Calculated properties

According to r2SCAN+rVV10 shifted to the HSE06 gap, C16H14F2O3S (P1) has an E_onset (direct absorption, α = 1/μm) of 4.25 eV, a theoretical energy difference ΔE (absorption onset minus band gap) of 0.28 eV, an E_onset (direct absorption, α = 10/μm) of 4.74 eV, a direct absorption coefficient at 589 nm of 0.00 per μm and an ideal solar cell efficiency for a 0.5 μm thick absorber with direct absorption only of 0.0 %. At the r2SCAN shifted to the HSE06 gap level, K2SrV4O12 (P4/nbm, no. 125) shows an E_onset (direct absorption, α = 1/μm) of 4.70 eV, a theoretical energy difference ΔE (absorption onset minus band gap) of 0.10 eV, an E_onset (direct absorption, α = 10/μm) of 4.77 eV, a direct absorption coefficient at 589 nm of 0.00 per μm and an ideal solar cell efficiency for a 0.5 μm thick absorber with direct absorption only of 0.0 %. At the r2SCAN+rVV10 shifted to the HSE06 gap level, Br3Cl (P-1, no. 2) shows an E_onset (direct absorption, α = 1/μm) of 3.22 eV, a theoretical energy difference ΔE (absorption onset minus band gap) of 0.28 eV, an E_onset (direct absorption, α = 10/μm) of 3.49 eV, a direct absorption coefficient at 589 nm of 0.00 per μm and an ideal solar cell efficiency for a 0.5 μm thick absorber with direct absorption only of 2.6 %. According to r2SCAN+U shifted to the HSE06 gap, Rb2TlCeCl6 (P21/c) has an E_onset (direct absorption, α = 1/μm) of 6.15 eV, a theoretical energy difference ΔE (absorption onset minus band gap) of 1.37 eV, an E_onset (direct absorption, α = 10/μm) of 7.21 eV, a direct absorption coefficient at 589 nm of 0.00 per μm and an ideal solar cell efficiency for a 0.5 μm thick absorber with direct absorption only of 0.0 %. According to r2SCAN shifted to the HSE06 gap, TlHP2O6 (P-1, no. 2) has an E_onset (direct absorption, α = 1/μm) of 5.90 eV, a theoretical energy difference ΔE (absorption onset minus band gap) of 0.32 eV, an E_onset (direct absorption, α = 10/μm) of 6.24 eV, a direct absorption coefficient at 589 nm of 0.00 per μm and an ideal solar cell efficiency for a 0.5 μm thick absorber with direct absorption only of 0.0 %. At the r2SCAN shifted to the HSE06 gap level, TmCuS2 (Pnma, no. 62) (remark: 4f levels left out) shows an E_onset (direct absorption, α = 1/μm) of 3.01 eV, a theoretical energy difference ΔE (absorption onset minus band gap) of 0.32 eV, an E_onset (direct absorption, α = 10/μm) of 3.40 eV, a direct absorption coefficient at 589 nm of 0.00 per μm and an ideal solar cell efficiency for a 0.5 μm thick absorber with direct absorption only of 4.1 %. At the r2SCAN+rVV10 shifted to the HSE06 gap level, Rb2NdBiS4 (P2/m, no. 10) (remark: 4f levels left out) shows an E_onset (direct absorption, α = 1/μm) of 3.05 eV, a theoretical energy difference ΔE (absorption onset minus band gap) of 0.35 eV, an E_onset (direct absorption, α = 10/μm) of 3.60 eV, a direct absorption coefficient at 589 nm of 0.00 per μm and an ideal solar cell efficiency for a 0.5 μm thick absorber with direct absorption only of 3.8 %. At the r2SCAN+rVV10 shifted to the HSE06 gap level, CrPuO6 (C2, no. 5) shows an E_onset (direct absorption, α = 1/μm) of 3.09 eV, a theoretical energy difference ΔE (absorption onset minus band gap) of 0.13 eV, an E_onset (direct absorption, α = 10/μm) of 3.13 eV, a direct absorption coefficient at 589 nm of 0.00 per μm and an ideal solar cell efficiency for a 0.5 μm thick absorber with direct absorption only of 3.3 %.